PBE0 gives KNaAg2C4N4 in No. 10 a calculated smallest direct gap of 5.376 eV.
DFT-HSE06 predicts that Si3CO8 in No. 1 (remark: doubtful) has a reciprocal of the direction-averaged inverse hole effective mass of 5.144 m_0.